## Si(100)-2×1 surface saturated with H–Si–Si–OH dimers, all oriented the same way within a row, Cl atom (bonded to Zr; one of 4 alike) of intact adsorbed ZrCl4, adsorbed at an areal density of 0.85/nm²
HSE06 ΔSCF on r2SCAN+rVV10 geometries results
remark: its lab check passed, but had no case like this
E<sub>B</sub>(Cl 2p3/2) (adsorbate-free surface E<sub>vac</sub> = 0, calibrated to one experimental line): 202.74 eV

## clean (110) surface of tungsten, bis(diethylamino)silane adsorbed on a full inhibitor layer of aniline (bound by aniline → C6H6N* + ½ H2; 2.0 per nm²), 1.48 nm² surface unit cell
r2SCAN+rVV10 results
remark: not checked against measurements
adsorption energy of the intact molecule, negative when bound: -2.21 eV

## O interstitial near where Al<sub>2</sub>O<sub>3</sub> meets the (0001) face of GaN, 3.1 Å into the amorphous Al2O3 from interface 1, the Ga face, (0001), of GaN against Al2O3, bonded to 2 Al + 1 O at charge 0, bonded to 3 Al at charge -2
DFT (r2SCAN) results
remark: one site in one model; the same calculation in HSE06 missed its lab check
0/-2 CTL relative to the GaN VBM: 0.40 eV

## H-loss channel forming Rh(PF<sub>3</sub>)<sub>3</sub>⁻ in DEA to gaseous RhH(PF<sub>3</sub>)<sub>3</sub>
B2GP-PLYP-D3(BJ)//ωB97X-D3(BJ) results
remark: not checked against measurements
0 K thermochemical threshold energy: -0.34 eV